| Formula | System | Functional | Remark | Result |
|---|---|---|---|---|
| reaction between surface-bound Zn(C2H5) and H that leaves Zn and C2H6 adsorbed on the (110) plane of molybdenum | - | harmonic transition-state theory on rev-vdW-DF2 | this method missed its lab check on barriers; only an estimate, as no saddle converged | 200 °C forward rate constant per site at unit coverages, log10(k/s⁻¹) 2.4; 300 °C forward rate constant per site at unit coverages, log10(k/s⁻¹) 4.0; 400 °C forward rate constant per site at unit coverages, log10(k/s⁻¹) 5.2; log10 of the reverse reaction rate per site in s⁻¹ at unit coverages and 300 °C 3.8 |
| gaseous Mo(EtCp)2H2 | name: bis(ethylcyclopentadienyl)dihydridomolybdenum | ωB97X-D3(BJ) | - | ZPE 8.211 eV |
| amorphous InGaZnO4 (a-InGaZnO4) | Ga atom (bonded to 4 O; 3.27 Å from the defect) at interstitial H (charge +1; as a hydroxyl; nearest metals Ga at 2.5 Å, In at 2.6 Å, In at 2.8 Å, Zn at 2.8 Å and Ga at 2.8 Å) | r²SCAN | not checked against measurements; a learned potential made the glass; without the cell's charged background, about 0.2 eV higher per unit of positive charge; with the core hole its sign may differ | initial-state Ga 1s binding energy relative to the average for gallium in the defect-free film 0.51 eV; defect-induced initial-state shift in the Ga 1s binding energy of the same atom 0.03 eV |
| polar orthorhombic (Pca21) ZrO2 with La on 6.25% of the cation sites and compensating vacancies on 1.56% of the O sites, with the dopants filling adjacent cation planes in turn, normal to the polar phase's b axis | stress-free, Zr30La2O63 cell, uniform polarization reversal with oxygen crossing the cation planes, through Pbcm | r²SCAN+rVV10 | - | V/N_cation at the transition state 33.78 Å3; calculated VBM–CBM gap (at the transition state) 3.63 eV |